First-principles data

DFT-r2SCAN gives monoclinic FeMnOTe (No. 11) a μ_0M_s of 0.19 T and a degree of spin polarisation at the Fermi energy of 71 %.